Simulation summary

* CsSb4F13 in I-4: HSE06@PBE theoretical band gap E$_{g}$ 5.91 eV
* rhombohedral lanthanum yttrium aluminum oxide (LaYAl$_{2}$O$_{6}$) in R32: PBE0@PBE theoretical band gap E$_{g}$ 7.40 eV
* AsSbSTe2, sheet: LAK theoretical band gap E$_{g}$ 1.01 eV
* tetragonal SnTiCaBaO$_{6}$ in I$\bar{4}$: revPBE theoretical band gap E$_{g}$ 2.63 eV
* monoclinic AlB$_{3}$N$_{4}$ in Pm, +2% strain along the [100] axis, no transverse cell relaxation: HSE06@PBE theoretical band gap E$_{g}$ 4.33 eV
* cubic SiSe$_{2}$ in Pa$\bar{3}$, constrained to the SiS$_{2}$ lattice: GGA-PBE theoretical band gap E$_{g}$ 0.00 eV [experiment: unstrained SiSe2 (phase not stated): band gap 2.4 eV]
* LaLuY2O6 in Pm, -2% uniaxial strain along [010]: r2SCAN meta-GGA theoretical band gap E$_{g}$ 4.37 eV
* tetragonal SnSi$_{4}$C$_{5}$ in I$\bar{4}$m2, sheared by +3.6% between the [100] and [001] axes: GGA-PBE theoretical band gap E$_{g}$ 1.09 eV
* monoclinic Ge$_{3}$Sn$_{2}$SiN$_{8}$ in Pm, +1% uniaxial deformation along [100]: HSE06@PBE theoretical band gap E$_{g}$ 2.78 eV
* LaSnAlTiO6 in F-43m, -2.4% uniaxial strain along [001]: HSE06 hybrid DFT theoretical band gap E$_{g}$ 2.78 eV
* trigonal Sn$_{2}$Pb$_{2}$RbCsO$_{7}$ in P3, +3% strain along the [1$\bar{1}$00] axis, no transverse cell relaxation: PBE+D3 (remark: doubtful: the cells may differ in a second way, such as a distortion that only some of them made, so their differences needn't come from the stated change) theoretical band gap E$_{g}$ 2.77 eV
* Ruddlesden-Popper Ba2ZrO4 in I4/mmm, +3% uniaxial strain along [110]: HSE06@PBE theoretical band gap E$_{g}$ 4.87 eV